Computed values

Q: What does DFT-r2SCAN give for the (041) MAB phase AlMn2B2 surface (space group Cmmm)?
A: The work function is 4.63 eV.

Task: estimate the r²SCAN+rVV10 result for the (10-1) TiTe3 surface (space group P21/m).
Answer: work function 4.59 eV